Simulation summary

Formula & Symmetry & Case & Method & Remark & Result \\
\hline
ZrV2C2 & R-3m & - & DFT (LDA) & - & DOS near E$_{F}$ (about ±0.2 eV) 0.452 states/eV per atom \\
Ag1 Cu4 Ir1 & P3m1 & +1% [11$\bar{2}$0] uniaxial strain & DFT-PBEsol & doubtful: the average over energy may be far from the value at the Fermi level itself, and can even change the other way & DOS near E$_{F}$ (about ±0.2 eV) 0.531 states/eV per atom \\
HfPtIn5 & P4/mmm & - & MS-B86bl & - & DOS near E$_{F}$ (about ±0.2 eV) 0.410 states/eV per atom \\
Ni1 Pt3 Te4 & Fmmm & +3% equibiaxial strain in (001) & DFT-HSE06 & - & DOS near E$_{F}$ (about ±0.2 eV) 0.087 states/eV per atom \\
In1 N2 Pb1 Ti4 & P$\bar{6}$m2 & - & r²SCAN+rVV10 & - & DOS near E$_{F}$ (about ±0.2 eV) 0.634 states/eV per atom \\
TiCuAg3Al & Amm2 & - & DFT-r2SCAN & - & DOS near E$_{F}$ (about ±0.2 eV) 0.351 states/eV per atom \\
Ba1 Ca1 Ni2 Si2 & P4mm & - & OFR2 & - & DOS near E$_{F}$ (about ±0.2 eV) 0.656 states/eV per atom \\
Au2 Fe3 & P4/mmm & - & DFT-PBEsol & - & DOS near E$_{F}$ (about ±0.2 eV) 0.998 states/eV per atom; spin polarization around the Fermi energy -58.06 %; Hill-averaged shear modulus G$_{H}$ 53.22 GPa; E$_{Hill}$ 145.1 GPa; elastic constant C$_{11}$ 229.1 GPa; elastic constant C$_{12}$ 137.2 GPa \\